{"compound": "gold(II) sulfate", "space_group": "I4̄", "method": "PBEsol+SOC", "DOS within ~0.2 eV of EF [states/eV per atom]": 0.693}